At the r²SCAN level, amorphous SiO2/HfO2 with an oxide layer of 75% Ti and 25% Pa (remark: a learned potential made the glass) shows a threshold shift of -0.045 V, an added thickness of 2.65 Å and an energy per cation from its crystalline oxide of 0.120 eV.

According to r²SCAN, amorphous SiO2/HfO2 with an oxide layer of Ga (remark: a learned potential made the glass) has a threshold shift of 0.137 V, an added thickness of 2.05 Å and an energy per cation from its crystalline oxide of 0.316 eV.